{"compound": "amorphous HfO2 with 6.7 OH per nm²", "system": "reaction O-H* + InMe3 → O-InMe2* + CH4 (InMe3 = trimethylindium) at a full inhibitor layer of aniline (bound by aniline + OH* → C6H6N* + H2O; 4.2 per nm²), less one molecule per cell,, 1.19 nm² cell", "method": "HSE06-D3(BJ)//r²SCAN+rVV10", "remark": "not checked against measurements; one patch of a glass that a learned potential made", "apparent barrier (transition state vs. separated reactants) [eV]": -0.36, "activation energy Ea referenced to the adsorbed state [eV]": 0.47, "shift of the transition-state energy by the inhibitor, inhibited less uninhibited surface, each at its best site [eV]": 0.48, "ΔE, separated reactants → adsorbed products [eV]": -2.13, "overall reaction energy, separated reactants to separated products [eV]": -1.93}